Simulation summary

Task: estimate the DFT (r2SCAN) result for cubic AlCo2Np in Fm-3m.
Answer: cell volume per atom 15.3 Å^3/atom

Task: estimate the r2SCAN+rVV10 result for CsPaSe3 in R-3m.
Answer: cell volume per atom 35.7 Å^3/atom

Task: estimate the r2SCAN+D4 result for monoclinic Cl3F6Sb in P2/c.
Answer: magnetization M 0.00 μ_B/atom

Q: What does r2SCAN+U give for rhombohedral CoO3Ru in R-3?
A: The magnetization M is 0.20 μ_B/atom.

Task: estimate the DFT (r2SCAN) result for Mn3TeS2 in Cmcm.
Answer: cell volume per atom 19.6 Å^3/atom

Q: What does r2SCAN+U give for cubic B2InRh6Sm in Fm-3m?
A: The valence energy difference E(3+) − E(2+) is -2.10 eV per ion and the volume contraction on going from the divalent to the trivalent state is 1.0 %.

Task: estimate the r2SCAN+rVV10 result for orthorhombic copper(II) chloride (CuCl2) in Pnnm.
Answer: shear modulus μ 15 GPa and modulus of elasticity 38 GPa

Q: What does r2SCAN+U give for monoclinic Fe3Li4NiO8 in Cm?
A: The largest local moment is 3.71 μ_B, the spontaneous magnetization is 0.00 T and the ferromagnetic stabilization energy relative to the lowest competing magnetic order is -242 meV per magnetic atom.

Task: estimate the DFT (r2SCAN) result for Re2Fe3Si in P63/mmc.
Answer: magnetization M 0.00 μ_B/atom

Task: estimate the DD-r2SCANH with spin-orbit coupling result for orthorhombic BaH6PtSr in Pbam.
Answer: computed bandgap energy 2.50 eV

Q: What does DFT (r2SCAN) give for monoclinic CrS3Th in P2_1/m?
A: The average voltage vs. Li down to 0.05 V is 0.80 V, the specific capacity for lithium down to 0.05 V is 423 mAh/g and the volume expansion on discharge to 0.05 V vs. Li metal is 75 %.

Task: estimate the r2SCAN+U+rVV10 result for monoclinic MnGaO2(OH)·H2O in Pc.
Answer: largest local moment 4.15 μ_B, spontaneous magnetization 0.00 T and ferromagnetic stabilization energy relative to the lowest competing magnetic order -10 meV per magnetic atom